Simulation summary

Cu (space group Fm-3m, No. 225), Mg solute atom at the (111) surface, Mg adatom at an fcc hollow site on the terrace, unreconstructed vicinal (557) surface, A-type steps, terrace width 12.4 Å, one Mg per 7.6 Å of step length by PBEsol (remark: not checked against measurements; on a coarse k-mesh) -> site energy referenced to the most favourable on-terrace adatom site 0.00 eV